Calculated properties

vdW-DF-cx predicts that CrSe2 (P-3m1) has a volume of 19 A^3/atom.

RPBE gives a (11-20) slab of Ga2NiZr6 (P-62m) a H adsorption energy (RPBE) of -1.10 eV.

DFT (r2SCAN) gives a (021) slab of ordered Zr0.75Ti0.25GeO3 (Pm) a γ_surf of 0.6 J/m².

r²SCAN+rVV10 predicts that Zn3TeSe2 (P3m1) has an E_f of -0.7 eV per atom.

hybrid DFT (HSE06) gives Sc2Se2S (C2/m) a calculated energy band gap of 1.4 eV.

RPBE gives a (131) slab of CuMg3Ca (Cmmm) (slab: large) a S adsorption energy (RPBE) of -2.43 eV.

r²SCAN+rVV10, against HSE06's band edges predicts that vanadium-site Rh in V2O5 (C2/m) has a donor energy level below the bottom of the conduction band of 2.12 eV.

r²SCAN+rVV10 gives a (010) slab of InBa4O (Cmcm) a γ_surf of 0.4 J/m².